* tetragonal Pd2Cu2InSn (I4mm), +0.8% biaxial strain in the (110) plane: r2SCAN density of states within about 0.2 eV of the Fermi energy 0.375 states/eV per atom, strain energy 1.284 meV per atom, mean in-plane stress (negative in compression) 1.552 GPa
* tetragonal Rh2PdSb (I4/mmm): PBEsol density of states within about 0.2 eV of the Fermi energy 0.991 states/eV per atom, average electron speed at the Fermi level 3.158 10⁵ m/s, isotropic shear modulus μ (Hill approximation) 58.22 GPa, E_Hill 160.3 GPa, C11 262.7 GPa, C12 184.8 GPa
* tetragonal Ca2Rh (I4/mmm): HSE06 density of states within about 0.2 eV of the Fermi energy 0.404 states/eV per atom, average electron speed at the Fermi level 7.567 10⁵ m/s
* tetragonal W2GeP (P4mm): SOGGA11 density of states within about 0.2 eV of the Fermi energy 0.355 states/eV per atom, average electron speed at the Fermi level 4.917 10⁵ m/s
* tetragonal CuAgGaBO4 (I-4): PBEsol+D3(BJ) density of states within about 0.2 eV of the Fermi energy 0.505 states/eV per atom
* trigonal BaSrZn2Sn2 (P-3m1): LDA density of states within about 0.2 eV of the Fermi energy 0.264 states/eV per atom
* tetragonal MgZrZn (P4/nmm), +1.2% biaxial strain in the (001) plane: SCAN density of states within about 0.2 eV of the Fermi energy 0.590 states/eV per atom
* orthorhombic Mn4ZnAl (Cmmm): HSE06 density of states within about 0.2 eV of the Fermi energy 0.609 states/eV per atom
* orthorhombic Y2PtSi (Amm2): WC density of states within about 0.2 eV of the Fermi energy 0.643 states/eV per atom, average electron speed at the Fermi level 3.077 10⁵ m/s
* hexagonal GaB2 (P6/mmm), on the lattice of AlB2: r2SCAN density of states within about 0.2 eV of the Fermi energy 0.126 states/eV per atom
* tetragonal Mg3Zr4Al (P4/mmm): mBEEF density of states within about 0.2 eV of the Fermi energy 0.661 states/eV per atom
* hexagonal Mg2PtSn (P63/mmc): HISS density of states within about 0.2 eV of the Fermi energy 0.150 states/eV per atom